Calculated properties

1. Hf2 Pd3 Zn1(001) in P4mm, #99: r2SCAN meta-GGA specific surface energy 1.94 J m-2
2. Bi2 Te1 Y3 in Immm, #71: r2SCAN meta-GGA magnetic moment per atom 0.00 Bohr magnetons per atom
3. LiAlTe2 in I-42d: full matrix elements in PBEsol, on HSE06's bands electron mobility calculated with full electron–phonon matrix elements 160 cm² V⁻¹ s⁻¹
4. Ge3 O8 Sr2 in C2/m, #12: r2SCAN meta-GGA volumetric mass density 5.27 g/cc, decomposition energy ΔEd (compound minus competing phases) 51 meV/atom, cohesion energy 5.23 eV per atom
5. CuZnAuSiTe4 in I-4: r2SCAN meta-GGA e-ph coupling parameter for 0.1 doped holes per atom using the r²SCAN functional 0.33, logarithmic average frequency of the Eliashberg function α²F(ω) from r2SCAN with 0.1 doped holes per atom 7.8 meV, anisotropic Tc at a doping of 0.1 holes per atom (r2SCAN) 0.0 K, SC transition temperature (r2SCAN, hole-doped, 0.1 h⁺/atom) 0.0 K
6. Mo2SBr2 in Cmcm: perturbation theory (r2SCAN) ε∞ used in AMSET 8.2
7. As1 H1 O3 in P2₁/c, #14: HSE06 hybrid DFT computed minimum direct band gap 6.07 eV, volumetric mass density 3.05 g/cc, decomposition energy ΔEd (compound minus competing phases) 11 meV/atom
8. Ca1 Cu3 Ga2 in Cmmm, #65: r2SCAN meta-GGA rigidity modulus 49 GPa, Young's modulus 126 GPa
9. Cu2 O2 Sr1 in I4₁/amd, #141: r2SCAN meta-GGA bulk modulus 83 GPa
10. NiRu2Al3 in Cmmm: r2SCAN, for the best-conducting or the mean polarisation (remark: above a zero of ε1 at 1.50 eV that is too damped to count) lowest plasmon excitation energy (polarization-averaged or polarized along the best-conducting direction) 21.26 eV
11. Au1 Rb1 S2 Zn1 in Cmme, #67: r2SCAN meta-GGA volumetric mass density 5.42 g/cc, decomposition energy ΔEd (compound minus competing phases) 15 meV/atom, cohesion energy 3.22 eV per atom
12. CaAg2 in Imma: r2SCAN meta-GGA bulk modulus 56 GPa
13. Sc3AlO6 in R-3: HSE06 hybrid DFT magnetic moment per atom 0.00 Bohr magnetons per atom
14. Ti3WMo2B4 in Amm2: r2SCAN meta-GGA volume per atom 11.3 Å³ per atom
15. C3 S1 Ti4 in P6₃/mmc, #194: r2SCAN+rVV10 magnetic moment per atom 0.00 Bohr magnetons per atom
16. Al2 Cu2 S1 Se3 in C2, #5: DD-RSH-CAM with spin-orbit coupling computed energy band gap 3.16 eV
17. α-NiMoO4 in C2/m: r2SCAN+U lowest zone-centre optical mode frequency 95 cm^-1
18. Se1 Zn1 in P6₃mc, #186: HSE06 hybrid DFT computed energy band gap 2.34 eV; vs experiment: Se1 Zn1 (F-43m): band gap = 2.82 eV
19. Bi1 I2 La1 O2 in Pmma, #51: r2SCAN+D4 formation energy from the elements -2.10 eV per atom
20. HfMoGe in Pnma, (101) surface: r2SCAN+rVV10 specific surface energy 2.52 J m-2
21. CaCu3Zn2 in P6/mmm: r2SCAN meta-GGA electrical resistivity due to phonon scattering at 300 K in the direction of highest conductivity (r²SCAN plus any spin-orbit coupling correction) 4.63 μΩ-cm
22. SrTeO4 in P21/c: r2SCAN+rVV10 formation energy from the elements -2.04 eV per atom
23. As4 Si3 in P4̄3m, #215: r2SCAN meta-GGA magnetic moment per atom 0.00 Bohr magnetons per atom
24. As1 K2 Pt1 in Cmcm, #63: r2SCAN meta-GGA formation energy from the elements -0.57 eV per atom